Computed values

r²SCAN gives Y5Ga2Sb (No. 140) a V/N of 26.5 Å³/atom.

r2SCAN+rVV10 predicts that Ba6BiSb2As (P21/c) has a V/N of 46.1 Å³/atom.